## ordered Hf$_{0.5}$Zr$_{0.5}$O$_{2}$ (space group Pc), vacant O site, polar orthorhombic phase, alternating Hf/Zr (001) layers, charge state 0, O site coordinated by 2 Hf (2.12–2.24 Å) and 2 Zr (2.15–2.26 Å)
DFT-r2SCAN results
remark: such values missed their lab check, which had only other elements
ΔE$_{B}$(Zr 3d) w.r.t. perfect bulk (initial-state approx., 1 atom, 2.1 Å from defect center): -0.52 eV
ΔE$_{B}$(Zr 3d) w.r.t. perfect bulk (initial-state approx., 1 atom, 2.3 Å from defect center): -0.32 eV